{"compound": "Tl3PbCl5", "space_group": "P41, no. 76", "method": "r2SCAN and r2SCAN+rVV10", "ω_LO,max [1/cm]": 204}
{"compound": "Li3Ni2SbO6", "space_group": "C2/m, no. 12", "method": "r2SCAN+U and HSE06", "ω_LO,max [1/cm]": 690}
{"compound": "ZrP2S6", "space_group": "P42/m, no. 84", "method": "DFT (r2SCAN)", "ω_LO,max [1/cm]": 629}
{"compound": "ZnAl2S4", "space_group": "I-42m, no. 121", "method": "DFT (r2SCAN)", "ω_LO,max [1/cm]": 527}
{"compound": "BaSrMgWO6", "space_group": "F-43m, no. 216", "method": "DFT (r2SCAN)", "ω_LO,max [1/cm]": 740}
{"compound": "Mn(BH4)2", "space_group": "P-4n2, no. 118", "method": "r2SCAN and HSE06", "ω_LO,max [1/cm]": 2421}
{"compound": "Li3GaN2", "space_group": "Ia-3, no. 206", "method": "DFT (r2SCAN)", "ω_LO,max [1/cm]": 765}
{"compound": "Sr3Se2S", "space_group": "P-3m1, no. 164", "method": "r2SCAN and r2SCAN+rVV10", "ω_LO,max [1/cm]": 265}